{"compound": "L12 NbRu3", "space_group": "Pm-3m", "system": "niobium-site tantalum, 1/8 substitution", "method": "AM05", "density of states within about 0.4 eV of the Fermi energy [states/eV per atom]": 1.121}
{"compound": "triclinic In5Ga3Te2Se6", "space_group": "P1", "method": "optPBE-vdW", "theoretical largest gap near EF [eV]": 0.454, "theoretical energy separation between the highest filled and lowest empty states [eV]": 0.454}
{"compound": "hexagonal La3ZrSb5", "space_group": "P6_3/mcm", "system": "neutral antimony-site vacancy (8-fold site), 36-atom supercell, elemental reference states", "method": "PET-OMAD-S (machine-learned potential)", "ΔEf [eV]": 1.0}
{"compound": "MnFe8", "space_group": "I4/mmm", "system": "(100) surface, 8.4 Å film", "method": "WC", "magnetization M [μB/atom]": 2.1}
{"compound": "RuIn3", "system": "slab model of the (100) surface, thickness ~7 Å, Cd replacing the outermost In atoms", "method": "HSE06", "work function Φ [eV]": 3.7}
{"compound": "orthorhombic Rb2PbO3 (110) surface", "space_group": "Pnma", "system": "7.9-Å-thick slab", "method": "SCAN", "IP [eV]": 4.4}
{"compound": "MgNi2Ga", "system": "slab model of the (110) surface, thickness ~8 Å, Al replacing the outermost Ga atoms", "method": "r²SCAN", "work function Φ [eV]": 4.3}
{"compound": "rhombohedral Cs4ZnAs2 (11-20) surface", "space_group": "R-3m", "system": "15.4-Å-thick slab", "method": "HSE06", "theoretical smallest direct gap [eV]": 0.964}
{"compound": "hexagonal Mg3Pd (11-20) surface", "space_group": "P6_3/mmc", "system": "6.9-Å-thick slab", "method": "r²SCAN+SOC", "work function Φ [eV]": 3.9}
{"compound": "tetragonal HfPd4In3 (100) surface", "space_group": "I4/mmm", "system": "9.3-Å-thick slab", "method": "HSE06", "work function Φ [eV]": 4.5}
{"compound": "orthorhombic Mg8AuAl2", "space_group": "Immm", "method": "PBEsol", "elastic-constant Debye temperature TD [K]": 278.7}
{"compound": "tetragonal CoNi3Cu2 (110) surface", "space_group": "P4mm", "system": "7.0-Å-thick slab", "method": "r²SCAN+rVV10", "density of states within about 0.2 eV of the Fermi energy [states/eV per atom]": 0.849, "largest atomic spin magnetic moment [Bohr magnetons]": 2.096}
{"compound": "Sr2Ag4SnGe3", "space_group": "P-4m2", "system": "neutral Ag vacancy (site 2 of 3), 30-atom cell", "method": "HSEsol", "density of states within about 0.4 eV of the Fermi energy [states/eV per atom]": 0.402}
{"compound": "Y5Ge3", "space_group": "P63/mcm", "system": "Pd substituting for Ge, 1 in 12", "method": "vdW-DF2", "remark": "doubtful: it includes the strain energy of another functional's geometry", "substitutional energy [eV]": 0.4}
{"compound": "orthorhombic Ga5P2Sb3 (100) surface", "space_group": "Imm2", "system": "8.3-Å-thick slab", "method": "LDA", "remark": "doubtful: it includes the strain energy of another functional's geometry", "specific surface energy [J m⁻²]": 0.7}
{"compound": "orthorhombic La2CoPtGe4 (010) surface", "space_group": "Amm2", "system": "4.3-Å-thick slab", "method": "HSE06", "theoretical band-gap energy [eV]": 0.0}